At the DFT-r2SCAN level, LaRhIn5 in #123 shows a bulk resistivity at room temperature of 13.7 μΩ·cm.
At the DFT-r2SCAN level, antiperovskite La3InN in #221 shows a bulk resistivity at room temperature of 40.2 μΩ·cm.